According to DFT (r2SCAN), As segregated at the Σ7 (21-30)[0001] symmetric tilt grain boundary in hcp Ru (one solute atom per 0.61 nm²) (remark: not checked against measurements; the host has moments that may be an artifact) has a ΔE_seg,FS from substitutional bulk Ru, minimum-energy site on either fracture surface, negative if bound of -3.42 eV.